HgAg₂Br₄ (101) surface [I-42m, tetragonal], film thickness 10.7 Å by DFT-LDA => conduction band minimum below the vacuum level 5.2 eV
MgScIr2Ga2, (11-20) film, about 9 Å thick, with Al for the outermost Ga by vdW-DF-cx (remark: doubtful) => D(E) averaged from about 0.2 eV below to about 0.2 eV above EF 0.390 states/eV per atom
PtMg₂Ca [Pnma, orthorhombic], Li_Mg, 1 in every 16 substituted by r2SCAN meta-GGA => a-axis lattice constant 7.900 angstrom, length of lattice vector b 7.930 angstrom, cell length c 5.660 angstrom, ⟨d⟩ from the doped site to its 12 NNs 3.145 angstrom, ΔV_atom/V_atom -0.434 %
Tl3ClBr2 [Immm], (001) surface, 13.7 Å film by r²SCAN+rVV10 => conduction band minimum below the vacuum level 2.7 eV